{"formula": "a-InGaZnO4 obtained at a quenching rate of 3 K ps⁻¹", "case": "nearest metal to an H on metal at an O vacancy holding two H (charge 0)", "xc": "r²SCAN", "remark": "such values missed their lab check, which had only other elements; a learned potential made the glass; some sites include a lasting rearrangement of the glass", "absolute value of C_Q(¹¹⁵In), averaged over 7 In-occupied sites [MHz]": 310, "lowest absolute value of C_Q(¹¹⁵In) across 7 sites occupied by indium [MHz]": 155, "largest absolute ¹¹⁵In quadrupole coupling constant C_Q among 7 sites where the atom is In [MHz]": 401, "¹¹⁵In C_Q magnitude std. dev. (1σ, 7 In sites) [MHz]": 91}
{"formula": "amorphous In-Ga-Zn oxide (In:Ga:Zn = 2:1:1)", "case": "metal atom (of those within 4 Å) whose 1s level changes most at an O vacancy (charge +2)", "xc": "r²SCAN", "remark": "such values missed their lab check, which had only other elements; a learned potential made the glass; some sites include a lasting rearrangement of the glass", "absolute value of C_Q(¹¹⁵In), averaged over 17 In-occupied sites [MHz]": 284, "lowest absolute value of C_Q(¹¹⁵In) across 17 sites occupied by indium [MHz]": 162, "largest absolute ¹¹⁵In quadrupole coupling constant C_Q among 17 sites where the atom is In [MHz]": 467, "¹¹⁵In C_Q magnitude std. dev. (1σ, 17 In sites) [MHz]": 98, "9-site mean of the magnitude of C_Q = eQV_zz/h for In-115 bound to 5 O [MHz]": 265}